First-principles data

- Mg<sub>3</sub>NF<sub>3</sub> (Pm-3m), ion: Mg, by: vacancy, directions: 1: r2SCAN (on a learned potential's structures, which DFT didn't relax again where its forces were small, with any size correction from that potential's own relaxations) activation energy for magnesium vacancy hopping 1.27 eV